compound, case, theory, remark, result
O interstitial in amorphous In-Ga-O (In:Ga = 3:1), "site hosting a peroxide anion at net defect charge 0, cation–O distances 1.90 Å (Ga), 2.24 and 2.45 Å (both In) for one atom, 2.18 and 2.28 Å (both In) for the other", DFT-r2SCAN, "a learned potential made the glass; not checked against measurements, and a related check on crystals missed; a single hole may be bound too weakly; one site in one model", (0/-) thermodynamic transition level below the conduction band edge 0.12 eV; (-/2-) thermodynamic transition level below the conduction band edge 0.84 eV; (0/-) thermodynamic transition level above the valence band edge 1.16 eV; (-/2-) thermodynamic transition level above the valence band edge 0.44 eV
O interstitial in amorphous In-Ga-O (In:Ga = 1:5), "site that forms a peroxide in charge state 0, with one O bonded to Ga at 1.97 and 2.01 Å and the other to Ga at 1.95 Å and In at 2.23 Å", DD-PBE0, "a learned potential made the glass; not checked against measurements, and a related check on crystals missed; a single hole may be bound too weakly; one site in one model", (0/-) thermodynamic transition level below the conduction band edge 1.04 eV; (-/2-) thermodynamic transition level below the conduction band edge 2.09 eV; (0/-) thermodynamic transition level above the valence band edge 3.34 eV; (-/2-) thermodynamic transition level above the valence band edge 2.29 eV
interstitial O in amorphous InGaZnO4, "at a site where it rests at charge 0 as a peroxide ion, with O bonded to In at 2.24 Å, In at 2.25 Å, In at 2.30 Å, and O bonded to Ga at 2.09 Å, Ga at 2.32 Å", HSE06 (relaxed in HSE06), "a learned potential made the glass; not checked against measurements, and a related check on crystals missed; the RPA puts such levels lower in energy; one site in one model", (0/2-) thermodynamic transition level below the conduction band edge 1.08 eV
single Mg atom adsorbed on a suspended h-BN monolayer, -, DFT-HSE06, the conduction band edge is a weakly bound state; such values missed their lab check, (+/0) thermodynamic transition level below the conduction band edge 4.54 eV
N occupying the oxygen site in amorphous 1:4:1 In-Ga-Zn oxide, at an O site with original bond lengths of 1.83 and 1.87 Å (Ga–O) and 2.25 Å (In–O), HISS, "a learned potential made the glass; not checked against measurements, and a related check on crystals missed; a single hole may be bound too weakly; one site in one model", (+/0) thermodynamic transition level below the conduction band edge 2.28 eV; (0/-) thermodynamic transition level below the conduction band edge 1.14 eV; (+/0) thermodynamic transition level above the valence band edge 1.91 eV; (0/-) thermodynamic transition level above the valence band edge 3.04 eV
nitrogen substituting for oxygen in amorphous gallium zinc oxide with Ga:Zn = 1:5, at an O site with original bond lengths of 1.80 and 1.82 Å (Ga–O) and 1.96 Å (Zn–O), DFT-r2SCAN, "a learned potential made the glass; not checked against measurements, and a related check on crystals missed; a single hole may be bound too weakly; one site in one model", (0/-) thermodynamic transition level below the conduction band edge 0.32 eV; (0/-) thermodynamic transition level above the valence band edge 1.06 eV
Cl occupying the oxygen site in amorphous 2:1:2 In-Ga-Zn oxide, "O site, original bond lengths Ga–O 1.94 Å, Zn–O 1.98 and 1.99 Å, In–O 2.22 Å", DFT-r2SCAN, a learned potential made the glass; not checked against measurements; one site in one model; in a larger cell the conduction band may take its electrons; includes a lasting rearrangement of the glass, (+/-) thermodynamic transition level below the conduction band edge -1.00 eV
H interstitial in amorphous In-Zn-O (In:Zn = 1:5), 150-atom model no. 3, DFT-r2SCAN, a learned potential made the glass; not checked against measurements; the RPA puts such levels lower in energy; the trap may ionise in a larger cell, EC − ε(+1/-1) with each charge state at its lowest-energy site -0.68 eV
N occupying the oxygen site in amorphous 3:1:2 In-Ga-Zn oxide, "O site, original bond lengths Ga–O 1.88 Å, Zn–O 2.01 Å, In–O 2.10 and 2.16 Å", HSE06 (relaxed in HSE06), "a learned potential made the glass; not checked against measurements, and a related check on crystals missed; one site in one model; may include the glass's own relaxation", (+/0) thermodynamic transition level below the conduction band edge -0.25 eV; (0/-) thermodynamic transition level below the conduction band edge 1.15 eV; (+/-) thermodynamic transition level above the valence band edge 1.75 eV; (+/0) thermodynamic transition level above the valence band edge 2.45 eV; (0/-) thermodynamic transition level above the valence band edge 1.05 eV
N on O's site in amorphous In-Ga-Zn oxide (In:Ga:Zn = 5:1:6), "at an O site originally bonded to Zn at 2.02 Å, Zn at 2.03 Å, In at 2.17 Å, In at 2.19 Å", DFT-HSE06, "a learned potential made the glass; not checked against measurements, and a related check on crystals missed; a single hole may be bound too weakly; one site in one model", (+/0) thermodynamic transition level below the conduction band edge 0.37 eV; (0/-) thermodynamic transition level below the conduction band edge 0.35 eV; (+/0) thermodynamic transition level above the valence band edge 1.74 eV; (0/-) thermodynamic transition level above the valence band edge 1.76 eV
O interstitial in amorphous In-Zn-O (In:Zn = 2:1), "at a site where it rests at charge 0 as a peroxide ion, with O bonded to In at 2.18 Å, In at 2.28 Å, In at 2.38 Å, In at 2.59 Å, and O bonded to In at 2.23 Å, In at 2.33 Å, In at 2.49 Å", HSE06 (relaxed in HSE06), "a learned potential made the glass; not checked against measurements, and a related check on crystals missed; the RPA puts such levels lower in energy; one site in one model", (0/2-) thermodynamic transition level below the conduction band edge 0.69 eV
Cl on O's site in amorphous In-Ga-Zn oxide (In:Ga:Zn = 3:2:1), "at an O site originally bonded to Ga at 1.89 Å, Zn at 1.94 Å, In at 2.18 Å, In at 2.49 Å", DFT-HSE06, a learned potential made the glass; not checked against measurements; one site in one model, (+/-) thermodynamic transition level below the conduction band edge -1.30 eV
O interstitial in amorphous In-Ga-O (In:Ga = 1:2), "site that at defect charge 0 hosts a peroxo group, with two O–Ga bonds of 1.90 and 2.05 Å from one O and two of 1.97 and 2.01 Å from the other", DD-PBE0, "a learned potential made the glass; not checked against measurements, and a related check on crystals missed; a single hole may be bound too weakly; one site in one model", (-/2-) thermodynamic transition level below the conduction band edge 2.35 eV; (-/2-) thermodynamic transition level above the valence band edge 1.74 eV
O-vacancy defect in amorphous Ga2O3, 180-atom model no. 7, HISS, a learned potential made the glass; not checked against measurements; corrected for the glass's own relaxation, EC − ε(+2/0) with each charge state at its lowest-energy site 0.52 eV
N occupying the oxygen site in amorphous 2:1:1 In-Ga-Zn oxide, "O site, original bond lengths 1.98 Å (Zn) and 2.07, 2.15, 2.28 Å (In)", DD-PBE0, "a learned potential made the glass; not checked against measurements, and a related check on crystals missed; one site in one model", (+/-) thermodynamic transition level below the conduction band edge 0.96 eV; (+/-) thermodynamic transition level above the valence band edge 2.14 eV
interstitial O in a non-crystalline In-Ga-Zn mixed oxide (In:Ga:Zn = 2:3:1 by moles of metal), "at a site where it rests at charge 0 as a peroxide ion, with O bonded to Ga at 1.95 Å, In at 2.11 Å, and O bonded to Ga at 2.09 Å, In at 2.17 Å, In at 2.27 Å", HSE06 (relaxed in HSE06), "a learned potential made the glass; not checked against measurements, and a related check on crystals missed; the RPA puts such levels lower in energy; one site in one model", (0/2-) thermodynamic transition level below the conduction band edge 1.20 eV
F on O's site in amorphous In-Ga-Zn oxide (In:Ga:Zn = 2:2:1), "at an O site originally bonded to In at 2.05 Å, In at 2.07 Å, In at 2.14 Å", HISS, a learned potential made the glass; not checked against measurements; one site in one model; includes a lasting rearrangement of the glass, (+/-) thermodynamic transition level below the conduction band edge -0.60 eV
amorphous In2O3 with one O atom replaced by F, "at the oxygen site with four indium nearest neighbours at 2.12, 2.13, 2.26 and 2.36 Å prior to defect formation", HISS, a learned potential made the glass; not checked against measurements; one site in one model, (+/-) thermodynamic transition level below the conduction band edge -1.62 eV
interstitial O2 in amorphous InGaZnO_x (In:Ga:Zn = 10:1:1), "site by a void, relaxed structure for q = 0: triplet O2, zero metal coordination on each O", HSE06 (relaxed in HSE06), "a learned potential made the glass; not checked against measurements, and a related check on crystals missed; one site in one model", (0/-) thermodynamic transition level below the conduction band edge 0.36 eV
interstitial O in a non-crystalline In-Ga-Zn mixed oxide (In:Ga:Zn = 1:3:2 by moles of metal), "site hosting a peroxide anion at net defect charge 0, cation–O distances 1.87 Å (Ga) and 2.03 Å (Zn) for one atom, 2.13 Å (Zn) and 2.20 Å (In) for the other", HISS, "a learned potential made the glass; not checked against measurements, and a related check on crystals missed; a single hole may be bound too weakly; one site in one model", (-/2-) thermodynamic transition level below the conduction band edge 1.90 eV; (-/2-) thermodynamic transition level above the valence band edge 1.86 eV
chlorine substituting for oxygen in amorphous indium zinc oxide with In:Zn = 5:1, "O site, original bond lengths 1.93 Å (Zn), 2.10 Å (In), 2.14 Å (In)", HISS, a learned potential made the glass; not checked against measurements; one site in one model; includes a lasting rearrangement of the glass, (+/-) thermodynamic transition level below the conduction band edge -1.16 eV
interstitial H in a non-crystalline In-Ga-Zn mixed oxide (In:Ga:Zn = 4:1:1 by moles of metal), 174-atom model no. 2, HISS, a learned potential made the glass; not checked against measurements, "(+1/-1) transition level below the conduction band minimum (most stable site for each charge state, hydride only for charge -1) -0.69 eV; EC − ε(+1/-1) with each charge state at its lowest-energy site -0.56 eV"
fluorine substituting for oxygen in amorphous indium gallium oxide with In:Ga = 1:1, "O site, original bond lengths 1.83 Å (Ga), 2.09 Å (In), 2.10 Å (In)", DD-PBE0, "a learned potential made the glass; not checked against measurements; one site in one model; the ion has left its site, so it's more like an interstitial near a neutral vacancy", (+/-) thermodynamic transition level below the conduction band edge -0.26 eV
nitrogen substituting for oxygen in amorphous gallium zinc oxide with Ga:Zn = 2:1, "O site, d(Ga–O) = 1.86, 1.92, 2.02 Å in the defect-free cell", HSE06 (relaxed in HSE06), "a learned potential made the glass; not checked against measurements, and a related check on crystals missed; one site in one model; includes a lasting rearrangement of the glass", (+/0) thermodynamic transition level below the conduction band edge 1.59 eV; (+/-) thermodynamic transition level above the valence band edge 1.26 eV; (+/0) thermodynamic transition level above the valence band edge 1.20 eV